Calculated properties

Task: estimate the r2SCAN result for SrY2PdO5 (P4/mbm).
Answer: volume 13.4 Å³ per atom